We ran PET-OMAD-S+D3(BJ) (machine-learned potential) on Bi$_{5}$Sb$_{3}$S$_{12}$ (space group Pm, no. 6) and found that its formation enthalpy is -0.5 eV per atom. When ordered Hf$_{0.8}$Ti$_{0.2}$N (space group I4/m, no. 87) is calculated with PET-OMAD-S (machine-learned potential), the formation enthalpy is -1.9 eV per atom. We ran HSE06 on Zr$_{4}$Zn$_{3}$Al (space group P4/mmm, no. 123) (remark: doubtful: it includes the strain energy of another functional's geometry) and found that its formation enthalpy is -0.3 eV per atom. We ran OFR2 on TbB$_{2}$ (space group P6/mmm, no. 191) (remark: doubtful: it includes the strain energy of another functional's geometry) and found that its formation enthalpy is -0.6 eV per atom. We ran PBEsol on zeta-Cu$_{10}$Sn$_{3}$ (space group P6$_{3}$/m, no. 176) and found that its formation enthalpy is 0.0 eV per atom. We ran r2SCAN on Cd$_{2}$Zn$_{4}$SSe$_{5}$ (space group Cm, no. 8) and found that its formation enthalpy is -0.8 eV per atom. We ran PET-MAD-S 1.6 (machine-learned potential) on Fr$_{8}$Pd$_{4}$SbAs$_{3}$ (space group Imm2, no. 44) and found that its formation enthalpy is -0.4 eV per atom. We ran LDA on KAgCO$_{3}$ (space group Ibca, no. 73) (remark: doubtful: it includes the strain energy of another functional's geometry) and found that its formation enthalpy is -1.5 eV per atom. We ran r2SCAN on VCr2Mn (space group F-43m) (remark: doubtful) and found that its formation enthalpy is -0.1 eV per atom. When K2MgZrS4 (space group P2/m) is calculated with PBEsol, the formation enthalpy is -1.5 eV per atom. We ran HSE06 on Ba$_{3}$Pd$_{2}$Zn$_{4}$ (space group C2/m, no. 12) (remark: doubtful: it includes the strain energy of another functional's geometry) and found that its formation enthalpy is -0.4 eV per atom. When TaNiCu (space group P$\bar{6}$m2, no. 187) is calculated with rMS-RPBEl (remark: doubtful: it includes the strain energy of another functional's geometry), the formation enthalpy is -0.1 eV per atom.